Crystal  Space group  Theory  Formation energy [eV per atom]
CuCrGeS4  Imma  r2SCAN  -0.65
La3Ta2N6  I4/mmm  r2SCAN  -1.64
LiCaAlN2  P2_1/c  r2SCAN  -1.23
NaAgF4  I4/mcm  r2SCAN  -1.89